* Sc3C (No. 166): PET-OMat-S (machine-learned potential) formation energy -0.31 eV per atom